DFT results

WV₆Si (Pm3̄); HSE06 hybrid DFT; atomic volume 13 Å3/atom